DFT results

crystal  space group  theory  volume per atom [Å3/atom]
CaPdSi  P4/nmm  SCAN  20.2